{"formula": "H₆Si₂Te", "sg": "P-1", "xc": "r2SCAN+D4", "calculated Eg (direct) [eV]": 3.39}
{"formula": "lanthanum magnesium beryllium hydride (LaMgBeH₇)", "sg": "P1", "xc": "HSE", "calculated Eg (direct) [eV]": 3.74}